CoHf on amorphous HfO2
functional: r²SCAN
remark: a learned potential made the glass; this method failed a lab check: effective work function on HfO₂
effective work function: 3.656 eV